Computed values

| Formula | Space group | Method | Frequency of the strongest IR mode [cm-1] | Intensity of the strongest infrared line [km/mol] | Total infrared intensity [km/mol] | Highest infrared-active longitudinal optical mode frequency [cm-1] |
|---|---|---|---|---|---|---|
| orthorhombic Bi2O5Ti | Cmc2_1 | r2SCAN | 664 | 1397 | 10383 | 872 |
| rhombohedral CaIn4MgS8 | R3m | r2SCAN | 200 | 2365 | 6330 | 378 |
| 4H-PbI2 | P63mc | r2SCAN+rVV10 and r2SCAN | 60 | 277 | 310 | 125 |
| Y2NiPdO6 | P21/c | r2SCAN+U and HSE06 | 551 | 958 | 7060 | 668 |
| KMn2O(HPO4)(PO4) | P21/m | r2SCAN+U and HSE06 | 3572 | 1700 | 13536 | 3594 |
| orthorhombic GeKNaO3 | Pna2_1 | r2SCAN | 721 | 373 | 2361 | 868 |
| Ba2ZnV2O8 | P21/c | r2SCAN | 823 | 1137 | 8397 | 948 |
| triclinic BaMn2O14P4 | P-1 | r2SCAN+U and HSE06 | 962 | 3458 | 18384 | 1301 |
| La2P3N7 | C2/c | r2SCAN | 913 | 2932 | 16712 | 1164 |
| rhombohedral F6MgRh | R-3 | PBEsol+U | 581 | 1036 | 2534 | 670 |
| CaLa2MoO6 | P21/c | r2SCAN+U and HSE06 | 332 | 1173 | 9980 | 657 |
| rhombohedral La3MoO6 | R-3 | r2SCAN+U and HSE06 | 303 | 1492 | 8875 | 586 |
| rhombohedral Cs2I6O18Sn | R-3 | r2SCAN | 707 | 6539 | 16227 | 838 |
| CoFeP4O12 | C2/c | r2SCAN+U and HSE06 | 997 | 2617 | 13106 | 1365 |
| orthorhombic BaClO3V | Pnma | r2SCAN | 273 | 1838 | 4371 | 1013 |
| monoclinic MgO6PtY2 | P2_1/c | r2SCAN | 467 | 931 | 7091 | 699 |
| monoclinic CaCuGe2O6 | P2_1/c | r2SCAN and HSE06 | 686 | 839 | 6089 | 885 |
| brownmillerite-type Ca2Cr2O5 | - | r2SCAN+U and HSE06 | 343 | 1205 | 7886 | 784 |
| rhombohedral O9Sc4Sr3 | R3 | r2SCAN | 300 | 3493 | 15474 | 732 |
| CuSiO3 | Pmma | PBEsol+U | 915 | 980 | 3115 | 1055 |
| trigonal AlLaMoO6 | P312 | r2SCAN | 485 | 2952 | 11225 | 786 |
| monoclinic Cs2F6NaV | C2/m | r2SCAN+U and HSE06 | 470 | 493 | 2164 | 562 |
| K4Al3Si3O12Cl | P-43n | r2SCAN | 999 | 5401 | 13343 | 1086 |
| cubic MgO2 | - | r2SCAN | 428 | 416 | 893 | 599 |